DFT results

We ran RPBE+D4 on Al substituting for Ti at the coincidence interface of C54 TiSi2(001) with two sheets of graphene (one solute atom per 0.59 nm², matched at 1:4 surface cells, rotated by 0.1°, graphene strained by -2.8% and -3.4%, with a the shortest axis and c the longest) (remark: not checked against measurements; an idealized interface, with no sites tried inside the graphene; the solute relaxes over 1 Å off that site) and found that its minimum segregation energy over all sites, relative to a substitutional site in bulk TiSi2 (negative if bound) is -2.00 eV.